{"formula": "hexagonal Bi3La5", "sg": "No. 193", "xc": "HSE06", "computed band gap Eg [eV]": 0.00}